DFT results

CrV3 in No. 123, Mn_{Cr} defect, 1 in 8 by PBEsol -> average DOS within approximately ±0.4 eV of the Fermi level 1.306 states/eV per atom
InO4Pd2 in No. 15, Sn_{In} defect, 1 in 4 by OFR2 (remark: doubtful: it includes the strain energy of another functional's geometry) -> substitution energy E_sub -0.5 eV
SiTaZr in No. 189 by r²SCAN+SOC -> V/N 18 Å3/atom
Al2InNP2 in No. 44, (100) slab, 7.5 Å film by SG4 (remark: doubtful: it includes the strain energy of another functional's geometry) -> specific surface energy 1.0 J m⁻²
InSb2Se in No. 2, (100) slab, 8.0 Å film by BLYP (remark: doubtful: it includes the strain energy of another functional's geometry) -> specific surface energy 0.2 J m⁻²
BiBrS in No. 11, atomically thin sheet, 2 layers by TASK -> harmonic mean of the directional hole effective masses 1.399 m_e
Si6TaVW in No. 42, (010) slab, 7.9 Å film by r²SCAN -> specific surface energy 2.2 J m⁻²
Cd4SSe4Zn in No. 1 by PET-OMat-S (machine-learned potential) -> Voigt–Reuss–Hill shear modulus 18.03 GPa, E_Hill 48.05 GPa, highest zone-center phonon frequency of the computed cell 267.0 cm-1, enthalpy of mixing ΔH_mix from the I-4 end members Cd4ZnS5 and Cd4ZnSe5 2.230 meV per atom, Poisson's ratio ν_H in the Hill approximation 0.332, longitudinal wave speed c_L in a polycrystal 3.727 km s⁻¹
R-phase BiFeO3, As_{Fe} defect, 1 in 8 by HSE06 -> computed largest spacing between adjacent energy levels near the Fermi level 2.094 eV, computed energy separation between the highest filled and lowest empty states 2.094 eV, M_tot per cell 5 Bohr magnetons, maximum spin magnetic moment on a single atom 4.088 Bohr magnetons
As2NiRb2 in No. 63, (100) slab, 6.8 Å film by HSE06 -> IP 2.3 eV
Pb2CdSeTe2 in C2/m by HSE06 -> formation enthalpy -0.5 eV per atom
MnB4 in Pnnm, (010) surface, 13.3 Å film by PBEsol -> specific surface energy 4.2 J m⁻²
ScRhPt2 in P4/mmm, Hf substituting for Sc, 1 in 8 by r²SCAN -> average DOS within approximately ±0.4 eV of the Fermi level 0.739 states/eV per atom
Mo5N8Ta2W in No. 156 by PBEsol+DMFT -> largest long-lived d-shell local moment in the paramagnetic state 0.102 Bohr magnetons, largest instantaneous d-shell magnetic moment 1.676 Bohr magnetons
SrZn2GeSi in I4mm, (100) surface, 4.3 Å film by N12 -> average DOS within approximately ±0.2 eV of the Fermi level 0.332 states/eV per atom
CdMgTe4Zn2 in No. 82, Ag_{Zn} defect (site 1 of 2), 1 in 8 by TM -> computed largest spacing between adjacent energy levels near the Fermi level 1.444 eV, computed energy separation between the highest filled and lowest empty states 0.000 eV